First-principles data

- SnGe15 [Amm2], neutral Ge vacancy (site 7 of 11), 32-atom cell, Sn-rich: hybrid DFT (HSE06) (remark: doubtful: it includes the strain energy of another functional's geometry) defect formation enthalpy ΔH<sub>f</sub> 2.14 eV
- ScNaCs₂H₆ [Fm3̄m, No. 225], neutral Na-on-Sc antisite, pure-element reservoirs, 40-atom supercell: SCAN (remark: doubtful: it includes the strain energy of another functional's geometry) defect formation enthalpy ΔH<sub>f</sub> 6.16 eV
- BiIn<sub>3</sub>Te<sub>6</sub>, V<sub>In</sub><sup>0</sup> defect (5-fold site) in a sheet, 40-atom cell, from the pure elements: PET-MAD-S 1.6 (machine-learned potential) (remark: doubtful: the cells may differ in a second way, such as a distortion that only some of them made, so their differences needn't come from the stated change) defect formation enthalpy ΔH<sub>f</sub> 0.84 eV
- ScPd<sub>6</sub>Sn<sub>2</sub> [#189], O<sub>i</sub><sup>0</sup> defect, 27-atom cell, from the pure elements: DFT (r2SCAN) defect formation enthalpy ΔH<sub>f</sub> -1.56 eV
- ZrNiSi [#44], Zr<sub>i</sub><sup>0</sup> defect, 24-atom cell, from the pure elements: hybrid DFT (HSE06) (remark: doubtful: it includes the strain energy of another functional's geometry) defect formation enthalpy ΔH<sub>f</sub> 4.23 eV
- WPt2Cu [P4/mmm], neutral W-on-Cu antisite, 32-atom cell, from the pure elements: DFT (r2SCAN) defect formation enthalpy ΔH<sub>f</sub> 1.39 eV
- Ti<sub>4</sub>WAl<sub>2</sub>C<sub>3</sub> [#160], V<sub>Al</sub><sup>0</sup> defect (next to 6 Al and 6 Ti), 40-atom cell, from the pure elements: r²SCAN+SOC (remark: doubtful: it includes the strain energy of another functional's geometry) defect formation enthalpy ΔH<sub>f</sub> 3.19 eV
- ordered In<sub>0.6</sub>Al<sub>0.4</sub>P<sub>0.6</sub>As<sub>0.4</sub> [#44], V<sub>Al</sub><sup>0</sup> defect (next to 2 As and 2 P), 30-atom cell, from the pure elements: PET-OMAD-S (machine-learned potential) defect formation enthalpy ΔH<sub>f</sub> 4.11 eV
- NbMo15 [Pm-3m], neutral Nb-on-Mo antisite (site 4 of 4), 32-atom cell, Nb-rich: hybrid DFT (HSE06) (remark: doubtful: it includes the strain energy of another functional's geometry) defect formation enthalpy ΔH<sub>f</sub> -0.47 eV
- Y<sub>4</sub>Sb<sub>3</sub>S [#65], Y<sub>i</sub><sup>0</sup> defect, 32-atom cell, from the pure elements: hybrid DFT (HSE06) (remark: doubtful: it includes the strain energy of another functional's geometry) defect formation enthalpy ΔH<sub>f</sub> 3.36 eV
- C15 ZrMo<sub>2</sub> [#227], V<sub>Zr</sub><sup>0</sup> defect, 24-atom cell, Zr-rich: WC (remark: doubtful: it includes the strain energy of another functional's geometry) defect formation enthalpy ΔH<sub>f</sub> 5.72 eV
- MgLaPt<sub>4</sub>Al<sub>2</sub> [#166], La<sub>Mg</sub><sup>0</sup> defect, 32-atom cell, from the pure elements: DFT (r2SCAN) defect formation enthalpy ΔH<sub>f</sub> 2.52 eV
- Ti<sub>4</sub>TaAl<sub>5</sub> [#10], Ta<sub>Ti</sub><sup>0</sup> defect (next to 8 Al and 4 Ti), 30-atom cell, from the pure elements: OFR2 (remark: doubtful: it includes the strain energy of another functional's geometry) defect formation enthalpy ΔH<sub>f</sub> 0.29 eV
- TaNb<sub>5</sub>As<sub>3</sub>P<sub>3</sub> [#44], V<sub>Nb</sub><sup>0</sup> defect (site 2 of 5), 48-atom cell, from the pure elements: r²SCAN+D3(BJ) (remark: doubtful: it includes the strain energy of another functional's geometry) defect formation enthalpy ΔH<sub>f</sub> 4.53 eV
- NbV<sub>5</sub>Mo<sub>2</sub> [#139], Va<sub>Nb</sub><sup>0</sup> defect, 32-atom cell, from the pure elements: PET-OMAD-S (machine-learned potential) defect formation enthalpy ΔH<sub>f</sub> 2.70 eV
- TiTaNb2N4 [P4mm], neutral Nb-on-Ti antisite, 32-atom cell, from the pure elements: PET-MAD-S 1.6 (machine-learned potential) defect formation enthalpy ΔH<sub>f</sub> 1.34 eV
- Zr2Ta2WC5 [Cm], neutral Zr vacancy (site 2 of 2), 30-atom cell, from the pure elements: PET-MAD-S 1.6 (machine-learned potential) defect formation enthalpy ΔH<sub>f</sub> 6.27 eV
- NiRhF<sub>6</sub> [#149], V<sub>F</sub><sup>0</sup> defect, 24-atom cell, from the pure elements: hybrid DFT (HSE06) (remark: doubtful: it includes the strain energy of another functional's geometry) defect formation enthalpy ΔH<sub>f</sub> 2.81 eV
- Ni<sub>6</sub>InSn [#187], B<sub>i</sub><sup>0</sup> defect, 24-atom cell, from the pure elements: mBEEF (remark: doubtful: it includes the strain energy of another functional's geometry) defect formation enthalpy ΔH<sub>f</sub> -0.51 eV
- ZrAuAl2 [P4/mmm], neutral Al-on-Au antisite, 32-atom cell, from the pure elements: rVV10 (remark: doubtful: it includes the strain energy of another functional's geometry) defect formation enthalpy ΔH<sub>f</sub> -0.15 eV
- ordered In<sub>0.125</sub>Al<sub>0.875</sub>P<sub>0.125</sub>As<sub>0.875</sub> [#8], V<sub>As</sub><sup>0</sup> defect (site 4 of 5), 32-atom cell, from the pure elements: PBEsol+D3(BJ) (remark: doubtful: it includes the strain energy of another functional's geometry) defect formation enthalpy ΔH<sub>f</sub> 3.99 eV
- Ti<sub>2</sub>FeIr<sub>2</sub>PdAl<sub>2</sub> [#115], Fe<sub>Al</sub><sup>0</sup> defect, 32-atom cell, from the pure elements: r²SCAN+rVV10 (remark: doubtful: it includes the strain energy of another functional's geometry) defect formation enthalpy ΔH<sub>f</sub> 1.72 eV
- PtAu<sub>4</sub> [#87], Pt<sub>i</sub><sup>0</sup> defect, 30-atom cell, Pt-rich: DFT-PBEsol defect formation enthalpy ΔH<sub>f</sub> 4.16 eV
- ScRhZn<sub>4</sub> [#216], Sc<sub>Rh</sub><sup>0</sup> defect, 24-atom cell, from the pure elements: r²SCAN+D3(BJ)-ATM defect formation enthalpy ΔH<sub>f</sub> 1.99 eV